Al(CH2CHCH2)(N(CH3)2)2(ad) on the (110) face of CoAl ending in a mixed Al–Co layer by rev-vdW-DF2 (remark: the program warned about an electronic state) -> d_min(Al–Co), adsorbate Al to surface Co 2.34 Å, nearest-neighbour distance from adsorbate Al to surface Al 2.88 Å, d_min(C–Co), adsorbate C to surface Co 2.05 Å, d_min(C–Al), adsorbate C to surface Al 2.36 Å, d_min(N–Al), adsorbate N to surface Al 2.08 Å, d_C–H of the adsorbed species 1.16 Å